Relaxed structures from a DFT study of Ga on As's site next to a vacancy of As in GaAs (F-43m)

They can include metastable forms and reference structures, such as a clean host or a free molecule. Learned potentials proposed many of the starting structures, and made any amorphous part.

A periodic cell (As106Ga109, net moment 1 μB), relaxed in HSE06:
215
Lattice="0 0 -17.0037 17.0042 0 0 0 -17.0043 0" pbc="T T T"
Ga 11.331 -16.965 -16.975
Ga 2.768 -14.24 -16.99
Ga 8.501 -14.166 -17.002
Ga 5.645 -11.361 -16.998
Ga 16.995 -11.35 -16.993
Ga 2.834 -8.503 -17.001
Ga 0.005 -5.683 -16.986
Ga 5.657 0 -16.99
Ga 16.512 -0.238 -16.562
As 1.299 -15.658 -15.594
As 7.086 -15.583 -15.587
As 12.793 -15.585 -15.591
As 4.217 -12.792 -15.591
As 9.93 -12.759 -15.588
As 15.584 -12.77 -15.586
As 1.422 -9.927 -15.589
As 7.08 -9.937 -15.587
As 12.753 -9.921 -15.588
As 4.268 -7.097 -15.586
As 9.917 -7.092 -15.585
As 15.599 -7.112 -15.595
As 1.497 -4.293 -15.612
As 12.749 -4.262 -15.566
As 7.091 -4.248 -15.581
As 9.922 -1.411 -15.592
As 4.298 -1.421 -15.531
Ga 14.548 -0.039 -14.566
Ga 2.836 -16.969 -14.213
Ga 8.506 -16.999 -14.172
Ga 5.665 -14.172 -14.169
Ga 11.361 -14.18 -14.177
Ga 2.849 -11.336 -14.17
Ga 8.509 -11.346 -14.172
Ga 14.182 -11.343 -14.181
Ga 0.015 -8.52 -14.162
Ga 5.687 -8.506 -14.164
Ga 11.342 -8.506 -14.171
Ga 8.52 -5.651 -14.171
Ga 14.193 -5.706 -14.19
Ga 11.372 -2.775 -14.158
Ga 0.036 -14.153 -14.142
Ga 2.865 -5.713 -14.135
Ga 5.703 -2.829 -14.137
Ga 0.289 -3.102 -13.924
As 12.941 -1.337 -12.944
As 9.938 -15.589 -12.767
As 15.589 -15.594 -12.805
As 7.091 -12.76 -12.753
As 12.759 -12.748 -12.76
As 4.267 -9.921 -12.75
As 9.922 -9.92 -12.754
As 15.588 -9.921 -12.753
As 7.103 -7.076 -12.754
As 12.757 -7.081 -12.755
As 9.95 -4.226 -12.766
As 4.244 -15.583 -12.75
As 1.434 -12.725 -12.736
As 1.428 -7.112 -12.733
As 4.268 -4.258 -12.742
As 15.565 -4.276 -12.731
As 1.449 -1.373 -12.726
As 7.111 -1.411 -12.732
Ga 14.177 -14.184 -11.368
Ga 14.156 -2.773 -11.371
Ga 11.439 -0.006 -11.442
Ga 5.671 -17 -11.34
Ga 16.974 -16.97 -11.337
Ga 2.84 -14.16 -11.33
Ga 8.514 -14.18 -11.34
Ga 0.004 -11.326 -11.325
Ga 5.678 -11.343 -11.331
Ga 11.341 -11.339 -11.339
Ga 2.85 -8.522 -11.316
Ga 8.509 -8.501 -11.335
Ga 14.174 -8.505 -11.339
Ga 0.023 -5.699 -11.308
Ga 5.685 -5.672 -11.324
Ga 11.344 -5.654 -11.341
Ga 2.862 -2.847 -11.313
Ga 8.532 -2.825 -11.331
As 9.978 -1.394 -9.975
As 1.419 -15.583 -9.923
As 7.088 -15.587 -9.919
As 12.763 -15.588 -9.943
As 4.257 -12.752 -9.907
As 9.921 -12.754 -9.922
As 15.587 -12.759 -9.937
As 1.422 -9.921 -9.9
As 7.09 -9.918 -9.917
As 12.755 -9.918 -9.921
As 4.261 -7.089 -9.911
As 9.927 -7.077 -9.925
As 15.586 -7.095 -9.908
As 1.422 -4.252 -9.909
As 7.104 -4.244 -9.92
As 12.767 -4.226 -9.946
As 4.261 -1.41 -9.91
As 15.59 -1.412 -9.923
Ga 14.169 -16.996 -8.512
Ga -0.002 -14.163 -8.509
Ga 5.668 -14.177 -8.492
Ga 11.339 -14.178 -8.514
Ga 2.835 -11.342 -8.484
Ga 8.503 -11.34 -8.501
Ga 14.173 -11.343 -8.509
Ga 0.005 -8.507 -8.482
Ga 5.672 -8.508 -8.492
Ga 11.338 -8.499 -8.506
Ga 2.844 -5.674 -8.492
Ga 8.507 -5.668 -8.5
Ga 14.173 -5.649 -8.516
Ga 0.002 -2.824 -8.499
Ga 5.68 -2.836 -8.499
Ga 11.334 -2.824 -8.526
Ga 2.827 0.001 -8.498
Ga 8.527 -0.003 -8.529
As 4.243 -15.592 -7.075
As 9.916 -15.585 -7.09
As 15.579 -15.575 -7.099
As 1.412 -12.759 -7.076
As 7.08 -12.752 -7.081
As 12.751 -12.756 -7.093
As 4.249 -9.918 -7.072
As 9.918 -9.915 -7.09
As 15.589 -9.933 -7.076
As 1.418 -7.079 -7.072
As 7.086 -7.083 -7.082
As 12.756 -7.072 -7.098
As 4.256 -4.247 -7.084
As 9.924 -4.241 -7.095
As 15.586 -4.243 -7.088
As 1.414 -1.413 -7.08
As 7.09 -1.407 -7.09
As 12.736 -1.406 -7.107
Ga 11.336 -16.998 -5.671
Ga 16.99 -16.985 -5.679
Ga 2.815 -14.186 -5.651
Ga 8.489 -14.176 -5.667
Ga 14.168 -14.166 -5.667
Ga 5.659 -11.345 -5.656
Ga 11.331 -11.339 -5.676
Ga 2.833 -8.5 -5.652
Ga 8.497 -8.506 -5.668
Ga 14.167 -8.497 -5.68
Ga 5.666 -5.668 -5.662
Ga 11.332 -5.667 -5.676
Ga 0.004 -5.647 -5.66
Ga 2.839 -2.832 -5.661
Ga 8.497 -2.834 -5.675
Ga 14.143 -2.825 -5.699
Ga 16.999 -11.358 -5.645
Ga 5.644 -0.011 -5.647
As 12.742 -15.575 -4.251
As 9.904 -12.749 -4.258
As 12.751 -9.914 -4.265
As 9.914 -7.082 -4.257
As 15.595 -7.086 -4.257
As 12.753 -4.248 -4.258
As 9.909 -1.408 -4.259
As 15.531 -1.388 -4.302
As 1.399 -15.604 -4.232
As 7.07 -15.593 -4.244
As 4.239 -12.768 -4.241
As 15.588 -12.784 -4.221
As 1.415 -9.926 -4.242
As 7.073 -9.917 -4.248
As 4.239 -7.069 -4.237
As 1.403 -4.216 -4.237
As 7.079 -4.243 -4.249
As 4.204 -1.409 -4.208
Ga 11.314 -2.841 -2.856
Ga 0.016 -2.683 -2.883
Ga 14.199 -16.95 -2.833
Ga 5.631 -14.205 -2.814
Ga 11.326 -14.155 -2.84
Ga 16.986 -14.229 -2.776
Ga 2.822 -11.355 -2.821
Ga 8.482 -11.343 -2.834
Ga 14.169 -11.331 -2.847
Ga 0.004 -8.502 -2.827
Ga 5.656 -8.499 -2.829
Ga 11.326 -8.51 -2.846
Ga 8.492 -5.67 -2.839
Ga 14.166 -5.68 -2.849
Ga 2.834 -5.626 -2.818
Ga 5.648 -2.836 -2.826
Ga 8.492 0 -2.826
Ga 2.672 -0.103 -2.739
As 15.656 -4.244 -1.465
As 4.195 -15.638 -1.409
As 9.916 -15.58 -1.422
As 1.402 -12.772 -1.404
As 7.065 -12.768 -1.416
As 12.728 -12.716 -1.436
As 4.243 -9.927 -1.414
As 9.903 -9.917 -1.422
As 15.59 -9.925 -1.421
As 1.423 -7.076 -1.418
As 7.078 -7.083 -1.413
As 12.751 -7.093 -1.424
As 4.242 -4.226 -1.38
As 9.911 -4.248 -1.419
As 7.075 -1.415 -1.414
As 12.726 -1.366 -1.447
As 15.576 -15.633 -1.308
Ga 1.139 -1.388 -1.093
Ga 13.963 -3.046 -0.254
Ga 14.13 -14.141 -0.038
Ga 11.321 -11.324 -0.003
Ga 8.488 -8.507 -0.004
Ga 14.167 -8.518 -0.011
Ga 5.666 -5.654 -0.001
Ga 11.319 -5.687 -0.02
Ga 8.495 -2.825 0.001
Ga 2.84 -2.712 -0.005

A periodic cell (As106Ga109, charge +1), relaxed in HSE06:
215
Lattice="0 0 -17.0037 17.0042 0 0 0 -17.0043 0" pbc="T T T"
Ga 8.47 -14.134 -16.986
Ga 5.652 -11.337 -17
Ga 11.326 -11.32 -16.995
Ga 8.492 -8.505 -17.002
Ga 5.675 -5.667 -16.996
Ga 11.304 -5.699 -16.96
Ga 2.826 -2.841 -16.998
Ga 16.968 -0.059 -16.995
Ga 5.63 0 -16.967
Ga 11.057 -16.746 -16.785
As 15.405 -1.495 -15.769
As 1.385 -15.612 -15.602
As 7.074 -15.583 -15.58
As 12.776 -15.569 -15.577
As 4.235 -12.763 -15.59
As 15.586 -12.754 -15.588
As 9.911 -12.737 -15.579
As 1.418 -9.92 -15.587
As 7.071 -9.919 -15.588
As 12.754 -9.918 -15.585
As 4.248 -7.081 -15.586
As 9.903 -7.121 -15.562
As 15.587 -7.096 -15.587
As 1.4 -4.254 -15.594
As 7.091 -4.259 -15.575
As 12.752 -4.277 -15.599
As 9.899 -1.459 -15.564
As 4.226 -1.424 -15.566
Ga 16.9 -2.833 -14.274
Ga 5.656 -14.165 -14.163
Ga 16.998 -14.184 -14.176
Ga 2.829 -11.34 -14.169
Ga 8.489 -11.321 -14.157
Ga 14.171 -11.331 -14.171
Ga 0.001 -8.504 -14.169
Ga 5.66 -8.5 -14.165
Ga 11.335 -8.518 -14.154
Ga 2.826 -5.663 -14.171
Ga 8.498 -5.685 -14.161
Ga 14.172 -5.676 -14.178
Ga 11.37 -2.868 -14.164
Ga 5.664 -2.839 -14.172
Ga 14.179 -0.059 -14.206
Ga 2.804 -0.008 -14.168
Ga 8.483 -16.991 -14.15
Ga 11.319 -14.143 -14.149
As 4.234 -15.592 -12.76
As 15.572 -15.612 -12.785
As 1.41 -12.761 -12.76
As 4.247 -9.922 -12.752
As 15.587 -9.92 -12.752
As 1.417 -7.085 -12.753
As 12.753 -7.091 -12.757
As 4.248 -4.252 -12.752
As 9.918 -4.258 -12.757
As 15.58 -4.254 -12.769
As 1.353 -1.438 -12.817
As 12.753 -1.423 -12.755
As 9.917 -15.583 -12.747
As 7.077 -12.748 -12.749
As 12.756 -12.742 -12.744
As 9.916 -9.921 -12.733
As 7.08 -7.091 -12.74
As 7.078 -1.422 -12.749
Ga 14.169 -14.186 -11.353
Ga 2.793 -2.835 -11.377
Ga 0.002 -0.008 -11.365
Ga 5.659 -16.998 -11.342
Ga 2.832 -14.168 -11.338
Ga 8.497 -14.158 -11.332
Ga 0 -11.34 -11.341
Ga 5.666 -11.33 -11.328
Ga 11.332 -11.331 -11.313
Ga 2.833 -8.502 -11.336
Ga 8.498 -8.5 -11.317
Ga 14.17 -8.5 -11.335
Ga -0.001 -5.663 -11.344
Ga 5.664 -5.67 -11.331
Ga 11.342 -5.672 -11.344
Ga 8.507 -2.837 -11.343
Ga 14.176 -2.841 -11.344
Ga 11.345 0.001 -11.342
As 4.22 -1.413 -9.95
As 1.41 -15.592 -9.935
As 7.079 -15.582 -9.924
As 12.759 -15.59 -9.924
As 4.252 -12.753 -9.918
As 9.922 -12.76 -9.905
As 15.584 -12.763 -9.934
As 1.418 -9.922 -9.923
As 7.089 -9.922 -9.903
As 12.751 -9.9 -9.904
As 4.255 -7.088 -9.915
As 9.929 -7.076 -9.908
As 15.587 -7.08 -9.922
As 1.417 -4.252 -9.921
As 12.761 -4.262 -9.929
As 7.09 -4.245 -9.916
As 9.922 -1.417 -9.933
As 15.608 -1.424 -9.944
Ga 2.827 -16.998 -8.51
Ga 8.534 -16.975 -8.526
Ga 0.007 -14.165 -8.514
Ga 5.673 -14.162 -8.497
Ga 11.336 -14.191 -8.494
Ga 2.842 -11.33 -8.504
Ga 8.508 -11.341 -8.487
Ga 14.174 -11.337 -8.517
Ga 0.004 -8.5 -8.51
Ga 5.676 -8.497 -8.494
Ga 11.345 -8.475 -8.468
Ga 2.839 -5.67 -8.506
Ga 8.51 -5.66 -8.495
Ga 14.178 -5.667 -8.495
Ga 5.634 -2.836 -8.536
Ga 11.373 -2.809 -8.535
Ga 17.002 -2.839 -8.506
Ga 14.207 0 -8.54
As 4.245 -15.582 -7.091
As 9.953 -15.627 -7.063
As 15.594 -15.583 -7.095
As 7.102 -12.77 -7.068
As 1.42 -12.748 -7.093
As 12.746 -12.743 -7.099
As 4.267 -9.922 -7.081
As 9.923 -9.91 -7.075
As 15.586 -9.919 -7.099
As 1.43 -7.09 -7.09
As 7.098 -7.071 -7.072
As 15.599 -4.259 -7.079
As 4.254 -4.245 -7.08
As 9.986 -4.233 -7.067
As 1.421 -1.422 -7.092
As 7.046 -1.352 -7.124
As 12.825 -1.432 -7.139
As 12.751 -7.037 -7.043
Ga 8.276 -3.005 -5.894
Ga 0.02 -16.991 -5.686
Ga 2.838 -14.158 -5.673
Ga 8.511 -14.217 -5.659
Ga 14.189 -14.134 -5.7
Ga 0.012 -11.321 -5.681
Ga 5.683 -11.341 -5.662
Ga 11.336 -11.335 -5.663
Ga 2.852 -8.5 -5.672
Ga 8.515 -8.49 -5.655
Ga 14.172 -8.505 -5.678
Ga 0.009 -5.685 -5.672
Ga 5.674 -5.66 -5.66
Ga 14.148 -2.878 -5.665
Ga 2.827 -2.837 -5.663
Ga 11.32 -0.178 -5.704
Ga 5.643 -16.975 -5.636
Ga 11.379 -5.611 -5.549
As 1.423 -15.583 -4.253
As 12.693 -15.56 -4.326
As 9.912 -12.76 -4.258
As 15.595 -12.737 -4.259
As 1.437 -9.921 -4.254
As 12.753 -9.914 -4.254
As 15.612 -7.121 -4.267
As 1.413 -4.258 -4.252
As 15.61 -1.459 -4.272
As 7.107 -15.627 -4.217
As 4.265 -12.76 -4.248
As 7.095 -9.91 -4.247
As 4.262 -7.076 -4.241
As 9.94 -7.079 -4.23
As 7.103 -4.233 -4.184
As 4.237 -1.417 -4.248
As 12.772 -4.166 -4.109
Ga 10.516 -1.219 -3.654
Ga 14.389 -16.746 -3.113
Ga 0.021 -14.143 -2.851
Ga 14.214 -5.699 -2.866
Ga 8.466 -0.178 -2.851
Ga 5.676 -14.191 -2.834
Ga 11.342 -14.143 -2.828
Ga 2.857 -11.331 -2.838
Ga 8.507 -11.335 -2.834
Ga 14.179 -11.32 -2.844
Ga 0.015 -8.518 -2.835
Ga 5.702 -8.475 -2.825
Ga 11.359 -8.498 -2.811
Ga 2.826 -5.672 -2.828
Ga 8.621 -5.611 -2.791
Ga 0.005 -2.868 -2.8
Ga 5.635 -2.809 -2.797
Ga 2.828 0.001 -2.825
Ga 11.97 -2.623 -2.2
As 9.844 -15.561 -1.477
As 4.246 -15.59 -1.411
As 15.597 -15.568 -1.394
As 1.426 -12.742 -1.414
As 7.071 -12.743 -1.425
As 12.745 -12.725 -1.425
As 4.266 -9.9 -1.419
As 9.916 -9.914 -1.418
As 15.589 -9.918 -1.416
As 1.413 -7.091 -1.417
As 12.761 -7.068 -1.409
As 7.127 -7.037 -1.419
As 4.241 -4.263 -1.409
As 15.575 -4.277 -1.418
As 10.061 -4.167 -1.398
As 1.414 -1.423 -1.417
As 7.031 -1.432 -1.345
Ga 13.846 -2.872 -0.324
Ga 2.817 -14.186 -0.001
Ga 14.152 -14.128 -0.018
Ga -0.002 -11.332 0
Ga 2.834 -8.5 0
Ga 14.165 -8.499 -0.005
Ga 16.996 -5.676 0.001
Ga 8.505 -2.878 -0.022

A periodic cell (As106Ga109, net moment 1 μB), relaxed in HSE06:
215
Lattice="0 0 -17.0037 17.0042 0 0 0 -17.0043 0" pbc="T T T"
Ga 8.478 -14.143 -16.986
Ga 5.652 -11.337 -16.999
Ga 11.324 -11.321 -16.998
Ga 8.49 -8.507 -17.001
Ga 5.671 -5.67 -16.999
Ga 11.298 -5.696 -16.965
Ga 2.827 -2.843 -17.002
Ga 16.967 -0.063 -16.99
Ga 5.633 -0.007 -16.968
Ga 11.065 -16.763 -16.784
As 15.395 -1.5 -15.779
As 1.387 -15.614 -15.6
As 7.074 -15.584 -15.579
As 12.776 -15.572 -15.576
As 4.235 -12.765 -15.588
As 15.585 -12.757 -15.589
As 9.91 -12.737 -15.577
As 1.415 -9.919 -15.588
As 7.07 -9.921 -15.583
As 12.753 -9.918 -15.587
As 4.245 -7.08 -15.584
As 9.901 -7.121 -15.562
As 15.581 -7.091 -15.593
As 1.396 -4.251 -15.597
As 7.089 -4.259 -15.577
As 12.748 -4.253 -15.629
As 9.892 -1.463 -15.561
As 4.226 -1.426 -15.564
Ga 16.898 -2.826 -14.276
Ga 5.657 -14.169 -14.16
Ga 16.999 -14.186 -14.176
Ga 2.829 -11.339 -14.17
Ga 8.489 -11.323 -14.154
Ga 14.169 -11.333 -14.174
Ga 5.66 -8.498 -14.163
Ga 11.334 -8.516 -14.156
Ga 17.002 -8.499 -14.173
Ga 2.823 -5.659 -14.171
Ga 8.497 -5.682 -14.16
Ga 14.164 -5.658 -14.197
Ga 11.367 -2.87 -14.166
Ga 5.667 -2.84 -14.17
Ga 14.184 -0.063 -14.207
Ga 2.807 -0.01 -14.165
Ga 8.481 -16.993 -14.147
Ga 11.317 -14.148 -14.149
As 4.237 -15.596 -12.755
As 15.574 -15.614 -12.784
As 1.411 -12.762 -12.76
As 4.247 -9.922 -12.75
As 15.587 -9.919 -12.755
As 1.416 -7.084 -12.754
As 12.754 -7.081 -12.767
As 4.249 -4.252 -12.75
As 9.917 -4.257 -12.753
As 15.577 -4.251 -12.774
As 1.36 -1.441 -12.811
As 12.751 -1.423 -12.755
As 9.918 -15.588 -12.743
As 7.078 -12.752 -12.745
As 12.757 -12.745 -12.746
As 9.916 -9.919 -12.733
As 7.08 -7.087 -12.737
As 7.079 -1.425 -12.743
Ga 14.169 -14.19 -11.352
Ga 2.809 -2.83 -11.361
Ga 0.006 -0.01 -11.364
Ga 2.834 -14.17 -11.336
Ga 8.497 -14.166 -11.325
Ga 0 -11.339 -11.341
Ga 5.668 -11.331 -11.326
Ga 11.332 -11.331 -11.318
Ga 2.835 -8.499 -11.335
Ga 8.502 -8.495 -11.314
Ga 14.17 -8.494 -11.343
Ga -0.001 -5.659 -11.347
Ga 5.67 -5.662 -11.322
Ga 11.341 -5.674 -11.339
Ga 8.513 -2.835 -11.328
Ga 14.173 -2.843 -11.343
Ga 5.661 0.001 -11.33
Ga 11.339 -0.009 -11.33
As 1.415 -15.596 -9.933
As 7.085 -15.592 -9.914
As 12.759 -15.592 -9.923
As 4.254 -12.755 -9.916
As 9.923 -12.756 -9.908
As 15.586 -12.765 -9.935
As 1.42 -9.922 -9.923
As 7.089 -9.92 -9.904
As 12.754 -9.902 -9.911
As 4.257 -7.086 -9.913
As 9.925 -7.072 -9.902
As 15.59 -7.08 -9.926
As 1.42 -4.252 -9.922
As 12.759 -4.261 -9.927
As 7.095 -4.244 -9.905
As 4.247 -1.427 -9.923
As 9.924 -1.419 -9.911
As 15.61 -1.426 -9.945
Ga 8.509 -17 -8.488
Ga 0.01 -14.169 -8.513
Ga 5.674 -14.17 -8.496
Ga 11.335 -14.187 -8.496
Ga 2.844 -11.331 -8.503
Ga 8.508 -11.34 -8.486
Ga 14.175 -11.337 -8.518
Ga 0.007 -8.498 -8.511
Ga 5.681 -8.492 -8.489
Ga 11.345 -8.479 -8.476
Ga 2.848 -5.662 -8.501
Ga 14.175 -5.67 -8.499
Ga 8.523 -5.64 -8.471
Ga 0.001 -2.84 -8.504
Ga 5.692 -2.822 -8.478
Ga 11.358 -2.841 -8.504
Ga 2.84 0.001 -8.51
Ga 14.206 -0.007 -8.537
As 4.256 -15.592 -7.085
As 9.952 -15.617 -7.071
As 15.595 -15.584 -7.097
As 1.425 -12.752 -7.092
As 7.101 -12.77 -7.069
As 12.75 -12.745 -7.098
As 4.267 -9.92 -7.081
As 9.923 -9.91 -7.076
As 15.591 -9.92 -7.1
As 1.433 -7.087 -7.091
As 7.099 -7.068 -7.071
As 12.754 -7.049 -7.051
As 15.597 -4.259 -7.081
As 4.265 -4.244 -7.075
As 1.427 -1.425 -7.091
As 12.817 -1.428 -7.139
As 9.942 -4.213 -7.044
As 7.13 -1.417 -7.041
Ga 0.023 -16.993 -5.69
Ga 5.682 -17 -5.661
Ga 2.845 -14.166 -5.673
Ga 8.512 -14.217 -5.658
Ga 14.188 -14.142 -5.692
Ga 0.016 -11.323 -5.681
Ga 5.684 -11.34 -5.663
Ga 11.337 -11.336 -5.664
Ga 2.856 -8.495 -5.668
Ga 8.517 -8.483 -5.653
Ga 14.173 -8.507 -5.681
Ga 0.01 -5.682 -5.673
Ga 14.138 -2.878 -5.67
Ga 2.842 -2.835 -5.657
Ga 11.322 -0.155 -5.698
Ga 5.699 -5.64 -5.647
Ga 11.359 -5.603 -5.599
Ga 8.619 -2.736 -5.551
As 1.427 -15.588 -4.252
As 12.703 -15.57 -4.321
As 9.915 -12.762 -4.255
As 15.598 -12.737 -4.26
As 1.437 -9.919 -4.255
As 12.751 -9.913 -4.255
As 15.612 -7.121 -4.269
As 1.417 -4.257 -4.253
As 15.613 -1.463 -4.278
As 7.099 -15.617 -4.219
As 4.262 -12.756 -4.248
As 7.095 -9.91 -4.247
As 4.268 -7.072 -4.246
As 9.936 -7.066 -4.235
As 7.126 -4.213 -4.228
As 4.259 -1.419 -4.246
As 12.765 -4.193 -4.134
Ga 10.243 -1.427 -3.928
Ga 14.39 -16.763 -3.106
Ga 0.021 -14.148 -2.854
Ga 14.209 -5.696 -2.873
Ga 5.674 -14.187 -2.836
Ga 11.34 -14.159 -2.83
Ga 2.853 -11.331 -2.838
Ga 8.506 -11.336 -2.834
Ga 14.176 -11.321 -2.846
Ga 0.014 -8.516 -2.837
Ga 5.694 -8.479 -2.826
Ga 11.349 -8.489 -2.822
Ga 2.831 -5.674 -2.83
Ga 8.572 -5.603 -2.812
Ga 0.004 -2.87 -2.803
Ga 5.666 -2.841 -2.813
Ga 8.472 -0.155 -2.849
Ga 2.84 -0.009 -2.832
Ga 11.816 -2.606 -2.354
As 9.849 -15.571 -1.468
As 4.247 -15.592 -1.411
As 15.599 -15.572 -1.395
As 1.424 -12.745 -1.414
As 7.073 -12.745 -1.42
As 12.742 -12.73 -1.428
As 4.259 -9.902 -1.416
As 9.916 -9.913 -1.419
As 15.587 -9.918 -1.418
As 1.404 -7.081 -1.417
As 12.757 -7.068 -1.414
As 7.12 -7.049 -1.417
As 4.243 -4.261 -1.411
As 15.545 -4.253 -1.423
As 10.036 -4.193 -1.405
As 1.415 -1.423 -1.419
As 7.031 -1.428 -1.354
Ga 13.775 -2.813 -0.395
Ga 2.818 -14.19 -0.001
Ga 14.15 -14.133 -0.021
Ga 17 -11.333 -0.001
Ga 2.827 -8.494 -0.001
Ga 14.16 -8.497 -0.011
Ga 16.977 -5.658 -0.007
Ga 8.501 -2.878 -0.032
